DFT (r2SCAN) run on RhHf2N2 in I4/mmm finished: shear modulus of elasticity = 151 GPa, modulus of elasticity in tension = 382 GPa, Poisson's ratio = 0.26, density ρ = 13.2 g cm⁻³, bulk modulus of elasticity = 269 GPa, universal anisotropy index A^U = 0.36
r2SCAN+rVV10 run on Nb3SBr7 in P3m1, #156 finished: shear modulus of elasticity = 20.1 GPa, modulus of elasticity in tension = 50.2 GPa, Poisson's ratio = 0.25, density ρ = 5.22 g cm⁻³, bulk modulus of elasticity = 28.3 GPa, universal anisotropy index A^U = 3.4